crystal  symmetry  method  E_f [eV atom⁻¹]
Zr4GeC2S  P-6m2  DFT (PBEsol)  -1.20